La7C2Bi3 (space group Cmmm); r²SCAN+rVV10 (remark: elastically unstable); second-order elastic constant C44 -6.0 GPa; second-order elastic constant C55 32.4 GPa; second-order elastic constant C66 35.2 GPa
MgNb2O6 (space group P21/c); r²SCAN; second-order elastic constant C11 296 GPa; second-order elastic constant C12 60.6 GPa; second-order elastic constant C13 66.6 GPa; second-order elastic constant C22 142 GPa; second-order elastic constant C23 82.5 GPa; second-order elastic constant C33 227 GPa
Al3MnSc3Si2 (space group P-62m); r²SCAN; second-order elastic constant C11 191 GPa; second-order elastic constant C12 39.2 GPa; second-order elastic constant C13 71.1 GPa; second-order elastic constant C33 175 GPa; second-order elastic constant C44 98.0 GPa
Pd2Ba3Sb4 (space group C2/m); r²SCAN+rVV10; second-order elastic constant C44 17.4 GPa; second-order elastic constant C55 22.4 GPa; second-order elastic constant C66 18.0 GPa; second-order elastic constant C15 0.1 GPa; second-order elastic constant C25 -7.4 GPa; second-order elastic constant C35 -6.1 GPa
InLiSi2O6 (space group C2/c); r²SCAN; second-order elastic constant C46 -1.5 GPa
NdScO3 (space group Pnma); r²SCAN; second-order elastic constant C44 89.9 GPa; second-order elastic constant C55 85.8 GPa; second-order elastic constant C66 107 GPa
CrFe2Rh (space group I-4m2); r²SCAN; second-order elastic constant C11 208 GPa; second-order elastic constant C12 154 GPa; second-order elastic constant C13 125 GPa; second-order elastic constant C33 235 GPa; second-order elastic constant C44 95.1 GPa; second-order elastic constant C66 111 GPa
AgPtP2O8 (space group P-1); r²SCAN; second-order elastic constant C45 9.3 GPa; second-order elastic constant C46 11.7 GPa; second-order elastic constant C56 21.1 GPa
GeAsS (space group Pnna); r²SCAN+rVV10; second-order elastic constant C11 74.5 GPa; second-order elastic constant C12 41.3 GPa; second-order elastic constant C13 13.3 GPa; second-order elastic constant C22 80.3 GPa; second-order elastic constant C23 12.4 GPa; second-order elastic constant C33 24.9 GPa
NiCu2F6 (space group C2/m); r²SCAN+U; second-order elastic constant C46 3.6 GPa
Au2Ca8N3 (space group C2/m); r²SCAN; second-order elastic constant C11 83.7 GPa; second-order elastic constant C12 20.5 GPa; second-order elastic constant C13 31.9 GPa; second-order elastic constant C22 80.1 GPa; second-order elastic constant C23 37.5 GPa; second-order elastic constant C33 82.3 GPa
In5MnCa (space group P4/mmm); r²SCAN; second-order elastic constant C11 84.2 GPa; second-order elastic constant C12 13.2 GPa; second-order elastic constant C13 36.1 GPa; second-order elastic constant C33 78.3 GPa; second-order elastic constant C44 24.6 GPa; second-order elastic constant C66 23.8 GPa
Lu5Ru2O12 (space group C2/m); r²SCAN; second-order elastic constant C11 338 GPa; second-order elastic constant C12 103 GPa; second-order elastic constant C13 130 GPa; second-order elastic constant C22 344 GPa; second-order elastic constant C23 94.7 GPa; second-order elastic constant C33 311 GPa
manganese aluminum (space group I41/amd); r²SCAN (remark: elastically unstable); second-order elastic constant C11 134 GPa; second-order elastic constant C12 147 GPa; second-order elastic constant C13 52.5 GPa; second-order elastic constant C33 232 GPa; second-order elastic constant C44 103 GPa; second-order elastic constant C66 150 GPa
PtPdB (space group Pmn21); r²SCAN; second-order elastic constant C44 109 GPa; second-order elastic constant C55 46.9 GPa; second-order elastic constant C66 55.8 GPa
(NH4)2Cu2P6O18·8H2O (space group P-1); r²SCAN+rVV10; second-order elastic constant C24 2.8 GPa; second-order elastic constant C25 2.2 GPa; second-order elastic constant C26 -3.5 GPa; second-order elastic constant C34 10.0 GPa; second-order elastic constant C35 8.8 GPa; second-order elastic constant C36 5.1 GPa